Computed values

SiH$_{2}$CH$_{3}$* on Si-terminated NbSi$_{2}$(10-12) precovered with 13.7 Si*/nm², slab cell with a surface area of 1.53 nm² by optB88-vdW//rev-vdW-DF2 (remark: the same calculation in rev-vdW-DF2 missed its lab check on clean surfaces; the layer has a lower arrangement that the search missed) → E$_{form}$ (ref. CH$_{4}$(g), SiH$_{4}$(g), H$_{2}$(g)) -0.61 eV, ΔΔE_ads vs. clean surface (positive = weaker binding) 0.03 eV
an O vacancy near the interface of monoclinic ZrO2(001) on amorphous SiO2, 3.5 Å into the monoclinic ZrO2 from interface 2, at a site bonded to 3 Zr, Fermi level at the VBM of monoclinic ZrO2, against O2 molecules by HISS (remark: one site in one model; the defect moves or rebonds away from this site; not checked against measurements) → E$_{form}$(q = +2) -2.79 eV
N_O near the a-Al$_{2}$O$_{3}$/a-In$_{3}$GaZn$_{2}$O$_{8}$ interface, 0.1 Å into the amorphous In3GaZn2O8 from interface 1, at a site bonded to 1 Al + 1 Ga + 1 In, Fermi level at the VBM of amorphous In3GaZn2O8, against N2 molecules and O2 molecules by r2SCAN (remark: one site in one model; not converged with the cell's size; not checked against measurements) → E$_{form}$(q = +1) 4.21 eV
Al(C$_{2}$H$_{5}$)Cl adsorbed on Al-terminated D023-ZrAl$_{3}$(110) by rev-vdW-DF2 (remark: this method missed its lab check) → formation energy relative to Al(s), CH$_{4}$(g), HCl(g) and H$_{2}$(g) -0.92 eV
Ge monovacancy near the interface between HfO$_{2}$ and Ge(001), 7.5 Å deep on the Ge side of interface 1, upper Ge(001)/HfO$_{2}$, 4-fold Ge-bonded site, Fermi level at the valence-band maximum of Ge, relative to Ge by HISS (remark: one site in one model; includes a wider rearrangement of the stack; not checked against measurements) → E$_{form}$(q = +1) 3.71 eV
H_i near the SiO$_{2}$/Al$_{0.25}$Ga$_{0.75}$N interfaces (polar faces of Al$_{0.25}$Ga$_{0.75}$N), 1.5 Å into the amorphous SiO2 from interface 1, the metal face, (0001), of Al0.25Ga0.75N against SiO2, bonded to 1 O at charge +1, bonded to 1 Ga at charge -1, Fermi level at the VBM of Al0.25Ga0.75N, against H2 molecules by HISS (remark: one site in one model; not checked against measurements) → E$_{form}$(q = +1) -3.01 eV, E$_{form}$(q = -1) 2.92 eV
a Si vacancy near the interface of pseudomorphic Ge on Si(001), 7.5 Å into the Si from interface 1, at a site bonded to 4 Si, Fermi level at the VBM of Ge, against Si by HISS (remark: one site in one model; not checked against measurements) → E$_{form}$(q = 0) 4.85 eV, E$_{form}$(q = -1) 4.73 eV, E$_{form}$(q = -2) 4.90 eV
substitutional N on the O site in amorphous In-Ga-O (In:Ga = 1:5), site-averaged, E$_{F}$ at the CBM, relative to ½N$_{2}$ and ½O$_{2}$ by HSE06 (remark: a learned potential made the glass; not checked against measurements, and a related check on crystals missed) → E$_{form}$, charge state +1 5.86 eV, E$_{form}$, charge state -1 3.44 eV
Hf(CpH)Cl adsorbed on Hf/N-terminated HfN(100) by rev-vdW-DF2 (remark: this method missed its lab check) → formation energy relative to Hf(s), CH$_{4}$(g), HCl(g) and H$_{2}$(g) 2.41 eV
Si monovacancy near the interface between Al$_{2}$O$_{3}$ and Si(001), 0.2 Å into the Si from interface 1, the upper (001) face of Si against Al2O3, at a site bonded to 2 O + 2 Si, Fermi level at the VBM of Si, against Si by r2SCAN (remark: one site in one model; includes a wider rearrangement of the stack; not converged with the cell's size; not checked against measurements) → E$_{form}$(q = -1) 2.36 eV
interstitial O in amorphous In-Ga-Zn oxide (In:Ga:Zn = 10:1:1), at a site where it rests at charge 0 as a peroxide ion, with O bonded to In at 2.17 Å, In at 2.21 Å, and O bonded to In at 2.16 Å, In at 2.24 Å, Fermi level at the conduction band minimum, against ½O2 by HSE06 (remark: a learned potential made the glass; not checked against measurements, and a related check on crystals missed; a single hole may be bound too weakly; one site in one model) → E$_{form}$, charge state -1 0.84 eV
Ga substituting for As near the interface of Al$_{2}$O$_{3}$ with As-terminated GaAs(001), 9.4 Å into the GaAs from interface 2, the lower As-terminated (001) face of GaAs against Al2O3, at a site bonded to 4 Ga, Fermi level at the VBM of GaAs, against α-Ga and grey As by HSE06 (remark: one site in one model; a hybrid's energy for a metal is a doubtful reference; not checked against measurements) → E$_{form}$(q = -2) 3.67 eV
Ga on Si's site near the interface of Si3N4 on the polar faces of Al0.25Ga0.75N, 2.8 Å into the amorphous Si3N4 from interface 2, the N face, (000-1), of Al0.25Ga0.75N against Si3N4, at a site bonded to 4 N, Fermi level at the VBM of Al0.25Ga0.75N, against α-Ga and Si by r2SCAN (remark: one site in one model; not converged with the cell's size; not checked against measurements) → E$_{form}$(q = +1) -0.60 eV, E$_{form}$(q = 0) 0.74 eV, E$_{form}$(q = -1) 1.82 eV, E$_{form}$(q = -3) 9.79 eV
N_O near the a-Al$_{2}$O$_{3}$/a-InGa$_{3}$Zn$_{2}$O$_{8}$ interface, 6.3 Å into the amorphous InGa3Zn2O8 from interface 1, at a site bonded to 1 Ga + 2 In + 1 Zn, Fermi level at the VBM of amorphous InGa3Zn2O8, against N2 molecules and O2 molecules by HSE06 (remark: one site in one model; includes a wider rearrangement of the stack; a lower state of another sort isn't counted; not converged with the cell's size; an unsure charge correction; not checked against measurements) → E$_{form}$(q = +4) -4.93 eV
atomic H adsorbed on Si-terminated TaSi2(10-12) precovered with 13.8 H per nm², 1.53 nm² cell by optB88-vdW//rev-vdW-DF2 (remark: the same calculation in rev-vdW-DF2 missed its lab check on clean surfaces; the surface itself rearranges) → formation energy E$_{f}$ with respect to gaseous H$_{2}$ -0.05 eV, ΔΔE_ads vs. clean surface (positive = weaker binding) 0.28 eV
Ru(PF$_{3}$) adsorbate on RuSi(110) in the CsCl structure, terminated by both Ru and Si, carrying 6.2 preadsorbed P per nm², slab cell with a surface area of 0.97 nm² by r2SCAN+rVV10//rev-vdW-DF2 (remark: the same calculation in rev-vdW-DF2 missed its lab check on clean surfaces) → formation energy relative to Ru(s), HF(g), PH$_{3}$(g) and H$_{2}$(g) -2.57 eV, ΔΔE_ads vs. clean surface (positive = weaker binding) -1.01 eV
F_i defect in amorphous Ga-Zn oxide, cation ratio Ga:Zn = 1:2, site where it relaxes to a fluoride ion in the -1 charge state, d(F–Zn) = 2.00, 2.15, 2.24 Å, E$_{F}$ = E$_{C}$, μ_F = ½E(F$_{2}$) by HSE06 (remark: a learned potential made the glass; not checked against measurements; one site in one model) → E$_{form}$, charge state -1 -4.03 eV
cyclic fragment cyclo[CH$_{2}$CH$_{2}$CHCHCH$_{2}$CHCHCH] adsorbed at the Al/Cu-terminated (001) facet of η2-CuAl, with b < c < a by optB88-vdW//rev-vdW-DF2 (remark: the same calculation in rev-vdW-DF2 missed its lab check) → energy of formation from CH$_{4}$(g) and H$_{2}$(g) 7.03 eV
CH$_{3}$CHOH on CO/Mo(110) at a precoverage of 10.7 CO/nm², slab cell with a surface area of 1.12 nm² by RPBE//rev-vdW-DF2 (remark: the same calculation in rev-vdW-DF2 missed its lab check on clean surfaces; includes a transfer of charge that depends on the cell, and is probably overstated) → E$_{form}$ (ref. CH$_{4}$(g), H$_{2}$O(g), H$_{2}$(g)) 2.73 eV
a Si vacancy near the interface of pseudomorphic Si on Si0.75Ge0.25(001), 2.0 Å into the Si from interface 1, at a site bonded to 4 Si, Fermi level at the VBM of Si0.75Ge0.25, against Si by HISS (remark: one site in one model; a nearby site is lower; a lower state of another sort isn't counted; not checked against measurements) → E$_{form}$(q = +2) 4.64 eV, E$_{form}$(q = +1) 4.53 eV, E$_{form}$(q = 0) 4.76 eV, E$_{form}$(q = -1) 5.41 eV
oxygen interstitial (O_i) in a-In-Ga-Zn-O with In:Ga:Zn = 3:1:1, at a site where it rests at charge 0 as a peroxide ion, with O bonded to Zn at 1.97 Å, Ga at 2.04 Å, and O bonded to In at 2.09 Å, In at 2.19 Å, Fermi level at the conduction band minimum, against ½O2 by HSE06 (relaxed in HSE06) (remark: a learned potential made the glass; not checked against measurements, and a related check on crystals missed; one site in one model; includes a lasting rearrangement of the glass) → E$_{form}$, charge state -1 0.88 eV, E$_{form}$, charge state -2 -0.39 eV
hydrogen interstitial (H_i) in a-Ga-Sn-Zn-O with Ga:Sn:Zn = 1:2:4, site mean, E$_{F}$ set to the CBM, μ = ½E(H$_{2}$) by HSE06 (relaxed in HSE06) (remark: a learned potential made the glass; not checked against measurements) → E$_{form}$, charge state +1 -0.72 eV, E$_{form}$, charge state -1 -0.08 eV, E$_{form}$ at charge -1 (only hydride sites included at charge -1) 0.97 eV
atomic O adsorbed on Si-terminated Mo3Si(110) precovered with 17.7 O per nm², 1.35 nm² cell by RPBE//rev-vdW-DF2 (remark: the same calculation in rev-vdW-DF2 missed its lab check on clean surfaces; the surface itself rearranges; the layer rearranges into a lower form than its reference; the layer has a lower arrangement that the search missed; may include a further rebuilding of the surface) → energy of formation from H$_{2}$O(g) and H$_{2}$(g) -0.14 eV, ΔΔE_ads vs. clean surface (positive = weaker binding) 0.12 eV
SiHI$_{2}$ on Co/Si-terminated CoSi(100) with 8.5 preadsorbed Cl atoms/nm², slab cell with a surface area of 1.17 nm² by rev-vdW-DF2 (remark: this method missed its lab check on clean surfaces; the surface itself rearranges; the layer rearranges into a higher form than its reference, and a lower one may exist) → E$_{form}$ (ref. HI(g), SiH$_{4}$(g), H$_{2}$(g)) -0.47 eV, ΔΔE_ads vs. clean surface (positive = weaker binding) 3.38 eV
CH$_{3}$CH$_{2}$CH$_{2}$CH$_{2}$* on TiSi$_{2}$(131) (C54 phase, Si/Ti termination, cell with a < b < c) by RPBE//rev-vdW-DF2 (remark: the same calculation in rev-vdW-DF2 missed its lab check) → energy of formation from CH$_{4}$(g) and H$_{2}$(g) 3.00 eV
HCOO on Ru(10-15) precovered with C10H14 (p-cymene) at 0.6 per nm², 1.69 nm² cell, cymene: p-cymene by rev-vdW-DF2 (remark: this method missed its lab check on clean surfaces; the search may have missed a lower arrangement of the layer) → E$_{form}$ (ref. H$_{2}$O(g), CH$_{4}$(g), H$_{2}$(g)) 0.09 eV
Mg_Hf near the a-HfO$_{2}$/a-SiO$_{2}$ interface, 0.2 Å into amorphous SiO$_{2}$ from interface 2, site bonded to 7 O, E$_{F}$ at the VBM of amorphous HfO$_{2}$, vs hcp Mg and hcp Hf by HISS (remark: one site in one model; includes a wider rearrangement of the stack; not converged with the cell's size; a hybrid's energy for a metal is a doubtful reference; not checked against measurements) → E$_{form}$(q = 0) 6.22 eV
substitutional Cl on the O site in amorphous Ga-Zn-O (Ga:Zn = 5:1), O site, originally CN = 3 with r(O–Ga) = 1.79, 1.88, 1.91 Å, E$_{C}$ − E$_{F}$ = 0, w.r.t. ½Cl$_{2}$ and ½O$_{2}$ by HISS (remark: a learned potential made the glass; not checked against measurements; one site in one model; the ion has left its site, so it's more like an interstitial near a neutral vacancy) → E$_{form}$, charge state -1 1.82 eV
interstitial O near SiO$_{2}$ on Si-strained Si$_{0.5}$Ge$_{0.5}$(001), 3.7 Å into the amorphous SiO2 from interface 2, bonded to 1 O + 1 Si at charge 0, bonded to 2 Si at charge -2, Fermi level at the VBM of Si0.5Ge0.5, against O2 molecules by HSE06 (remark: one site in one model; not converged with the cell's size; its depth differs with its charge; not checked against measurements) → E$_{form}$(q = -2) 0.71 eV
atomic Al adsorbed on Al-terminated Al3Ta(110) precovered with 17.2 Al per nm², slab cell with a surface area of 1.4 nm² by rev-vdW-DF2 (remark: this method missed its lab check on clean surfaces) → formation energy relative to the Al bulk phase 0.42 eV, ΔΔE_ads vs. clean surface (positive = weaker binding) 0.17 eV
Ir(Me-amd)(CO) adsorbed on Si-terminated IrSi(011) (axes b < a < c) precovered with 15.3 Si per nm², 1.57 nm² cell, Me-amd: N,N'-dimethylacetamidinate by RPBE//rev-vdW-DF2 (remark: the same calculation in rev-vdW-DF2 missed its lab check on clean surfaces; the surface itself rearranges; the layer is metastable) → ΔE$_{f}$ (vs. Ir(s), CH$_{4}$(g), NH$_{3}$(g), H$_{2}$O(g), H$_{2}$(g)) 5.40 eV, ΔΔE_ads vs. clean surface (positive = weaker binding) -0.77 eV
NiCl adsorbed on the CH$_{3}$-precovered (5.2 nm⁻²), Ni/Si-terminated NiSi(111) surface, slab cell with a surface area of 1.16 nm² by optB88-vdW//rev-vdW-DF2 (remark: the same calculation in rev-vdW-DF2 missed its lab check on clean surfaces) → formation energy with Ni(s), HCl(g) and H$_{2}$(g) as reference states -1.17 eV, ΔΔE_ads vs. clean surface (positive = weaker binding) 0.73 eV